Calculated properties

r2SCAN meta-GGA predicts that rhodochrosite (manganous carbonate) has an electron band mass of 1.36 mₑ. AM05 gives In4AlP3Bi2 (I-4m2, tetragonal) an enthalpy of formation of -0.04 eV/atom. rVV10 gives C18H18Cl2N2O2 (P-1, triclinic) (-3% (010) biaxial strain, out-of-plane dimension fixed) (remark: doubtful) a hole effective mass (harmonic mean over directions) of 2.963 mₑ. WC predicts that NiAg3 (P4/nmm, tetragonal) (lattice fixed to that of NiPt3) has a magnetic moment of 0.09 μB/atom. r2SCAN meta-GGA gives trizinc dinitride (Fmmm, orthorhombic) ([001] axis strained uniaxially by -2.4%) a d_max from Zn to its first coordination shell of 2.216 Å and a mean transverse normal strain of 0.637 %. MACE-MPA-0 (machine-learned potential) predicts that Ag2In (C2/m) has an atomic volume of 19.9 Å^3/atom. DFT (PBEsol) gives W2CoAg (Pmm2) a mass density of 15.49 g/cc, a nearest-neighbor distance averaged over all atoms of 2.680 Å, a lattice parameter along the a axis of 2.689 Å, a b lattice parameter of 4.393 Å, a lattice parameter c of 4.850 Å and a mean distance d_avg of the 12 nearest atoms from the W site of 2.728 Å. PET-OMAD-S (machine-learned potential) gives NbPt5Pd2 (I4/mmm, tetragonal) a bulk modulus B0 of 236 GPa. HSE06 hybrid DFT predicts that magnesium orthogermanate (I-42d, tetragonal) ((001) in-plane biaxial strain of +3%) has a lattice parameter along the a axis of 7.317 Å, a lattice parameter c of 6.515 Å, a mass density of 3.527 g/cc, a nearest-neighbor distance averaged over all atoms of 1.824 Å, a shortest Ge–X distance (X in the first shell) of 1.761 Å and a d_max from Ge to its first coordination shell of 1.761 Å. Experiment gives unstrained Mg2GeO4 (orthorhombic, Pnma) a density of 4.02 g/cm³. HSE06+D3 predicts that krypton (P63/mmc, hexagonal) ([1-100] axis strained uniaxially by +1%) has an atomic volume of 56.0 Å^3/atom. r2SCAN meta-GGA gives CuAlSiTe4 (I-4, tetragonal) an electron band mass of 0.53 mₑ. r2SCAN+D3(BJ) gives Ti2Ta2SSe7 (P3m1, trigonal) (lattice fixed to that of Hf2Ta2SSe7) a nearest-neighbor distance averaged over all atoms of 2.573 Å and a mean distance d_avg of the 6 nearest atoms from the Ti site of 2.565 Å.